Simulation summary

[GAM] BaSrY4O8 in F-43m: effective mass of electrons = 0.45 m_0
[rVV10] LiAlSe2 in P-4m2, No. 115: effective mass of electrons = 0.18 m_0